DFT results

ScCuSi (#186) by PBEsol with the coupling to phonons => Sommerfeld coefficient 1.13 mJ/(mol K²)